Calculated properties

compound, space group, theory, refractive index n (λ → ∞), optical dielectric constant, n(589 nm), long-wavelength refractive-index anisotropy, birefringence at 589 nm, energy at which direct absorption first reaches 1 per micrometre [eV]
Tl₃Pr₂TbS₆, No. 12, r2SCAN+rVV10 shifted to the HSE06 gap, 2.59, 6.69, 2.78, 0.034, 0.044, 2.97